B5P3Sb2 (R3m, No. 160)
functional: DFT-LDA
calculated band gap E_g: 0.15 eV

BTe (Fmm2, No. 42)
functional: SevenNet-0+D3(BJ) (machine-learned potential)
remark: doubtful: it relaxed to a cell whose proportions differ from the given one's by over 8%
lowest optical-branch frequency at the BZ center (negative for an imaginary mode): 68.60 1/cm